compound, space group, functional, result
NiMn2SbO6, P1, PBE+U, calculated direct band gap 0.82 eV
orthorhombic BiAuOSe, Cmme, HSE06+D3, calculated direct band gap 0.77 eV; density ρ 11.17 g/cm^3; decomposition energy ΔEd (compound minus competing phases) 32 meV/atom